monoclinic HfO2, Mg–vacancy defect pair (Mg_Hf–Vac_O), on the O site with 3 Hf neighbours at a mean 2.08 Å, net spin 1 μB at charge -1 and 0 μB at charge -2, in a metastable form at charge -2 by HSE (remark: the host also self-traps holes; such values missed their lab check) → emission width at 0 K (hole capture at charge -2) 0.51 eV
cubic diamond (C), Y substitutional (Y_C), net spin 1 μB at charge 0 and 0 μB at charge -1 by HSE (remark: such values missed their lab check) → emission width at 0 K (electron capture at charge 0) 0.21 eV
4H-SiC in P63mc, Be on Si's site next to Ti on Si's site, on the hexagonal site of Si and the quasi-cubic site of Si, net spin 1 μB at charge -1 and 0 μB at charge -2 by DD-r²SCAN (remark: such values missed their lab check) → emission width at 0 K (electron capture at charge -1) 0.54 eV
hexagonal La2O3 in P-3m1, Ti on La's site, net spin 0 μB at charge +1 and 1 μB at charge 0 by r²SCAN (remark: the host also self-traps holes; such values missed their lab check) → emission width at 0 K (hole capture at charge 0) 0.54 eV
beta-Si3N4, C–C defect pair (C_Si–C_Si), net spin 0 μB at charge 0 and 1 μB at charge -1, in a metastable form at charge 0 by HSE (remark: one charge is never the lowest (negative U); the pair isn't bound at some charges; such values missed their lab check) → emission width at 0 K (electron capture at charge 0) 0.63 eV, emission width at 0 K (hole capture at charge -1) 0.69 eV
α-Al2O3 in R-3c, Tc on Al's site, net spin 2 μB at charge 0 and 1 μB at charge -1 by DD-r²SCAN (remark: such values missed their lab check) → emission width at 0 K (electron capture at charge 0) 0.74 eV, emission width at 0 K (hole capture at charge -1) 0.74 eV
Si, S–Sb defect pair (S_Si–Sb_Si), net spin 0 μB at charge +1 and 1 μB at charge 0 by HISS (remark: it has rearranged away from the named sites; depends on the cell's size; such values missed their lab check) → emission width at 0 K (hole capture at charge 0) 0.07 eV
GaN, As–B defect pair (As_N–B_Ga), net spin 1 μB at charge +1 and 0 μB at charge 0 by DD-r²SCAN (remark: such values missed their lab check) → emission width at 0 K (electron capture at charge +1) 0.51 eV